{"formula": "orthorhombic K₂NiTiO₄", "sg": "Pca2₁, orthorhombic", "xc": "r2SCAN+U", "remark": "the magnetic order is undecided", "largest atomic moment [μB]": 1.65, "magnetisation [T]": 0.00, "lead of parallel spins over the best other order [meV per magnetic atom]": -1}
{"formula": "monoclinic RbCrV₃O₈", "sg": "Cm, monoclinic", "xc": "r2SCAN+U", "remark": "the magnetic order is undecided", "largest atomic moment [μB]": 2.39, "magnetisation [T]": 0.48, "lead of parallel spins over the best other order [meV per magnetic atom]": 1}
{"formula": "hexagonal YBeB", "sg": "P6̄m2, hexagonal", "xc": "r2SCAN", "largest atomic moment [μB]": 0.11, "magnetisation [T]": 0.09, "size of the spin polarisation at Fermi level [%]": 34, "lead of parallel spins over the best other order [meV per magnetic atom]": 39}
{"formula": "orthorhombic Ca₇ZrIrZn", "sg": "Cmcm, orthorhombic", "xc": "r2SCAN", "largest atomic moment [μB]": 0.05, "magnetisation [T]": 0.02, "size of the spin polarisation at Fermi level [%]": 2}